Calculated properties

a-InGaZnO₄ (low density, 5.53 g/cc), O atom (neighbours Ga at 1.82 Å (which has 3 O), In at 2.18 Å (5 O), In at 2.18 Å (6 O); 3.13 Å from the defect) at an O vacancy (charge +1; the missing O was bonded to 3 In and 1 Ga; nearest metals In at 1.7 Å, Ga at 2.0 Å, In at 2.5 Å, In at 2.5 Å and Zn at 3.3 Å) by LAK on r²SCAN geometries (remark: a learned potential made the glass; this form is never the stable one in HSE06) -> net s spin on the atom (in its PAW sphere) 0.004 electrons, net p spin on the atom (in its PAW sphere) 0.059 electrons